DFT results

Compound & Space group & Theory & Magnetic moment [μB per atom] \\
\hline
trigonal Rb$_{2}$Pt$_{2}$Sn & P$\bar{3}$m1 & DFT (r2SCAN) & 0.00 \\
Zr2AsSe & R-3m & DFT (r2SCAN) & 0.00 \\